{"compound": "O vacancy with 2 N in place of 2 O beside it near the interface of amorphous HfO2 on amorphous In2O3", "system": "0.6 Å into the amorphous In2O3 from interface 1", "method": "TASK", "remark": "one site in one model; a metastable level in HSE06; the glass itself may hold the carrier; a nearby site is lower; a lower state of another sort isn't counted; includes a wider rearrangement of the stack; an unsure charge correction; the same calculation in HSE06 missed its lab check", "thermodynamic transition level ε(+5/+4) relative to the valence band maximum of amorphous In2O3 [eV]": 1.79}